| compound | symmetry | functional | result |
|---|---|---|---|
| C5H12ClN | P2_1/c | r²SCAN+rVV10 | principal EFG component Vzz at the N site 1.94 ×10²¹ V/m²; nitrogen electric field gradient (EFG) asymmetry parameter 0.11; magnitude of CQ(N) 0.960 MHz; highest-frequency N NQR line 0.745 MHz; principal EFG component Vzz at the Cl site -3.37 ×10²¹ V/m²; chlorine electric field gradient (EFG) asymmetry parameter 0.37 |
| MgRhAl3 | Pnma | DFT (r2SCAN) | plasma frequency 4.42 eV; RMS Fermi velocity 6.24 ×10⁵ m/s; ρλ 16.7 ×10⁻¹⁶ Ω m²; ħω_p,min 3.42 eV; maximum plasma frequency 5.91 eV; ρλ product along the best axis 9.56 ×10⁻¹⁶ Ω m² |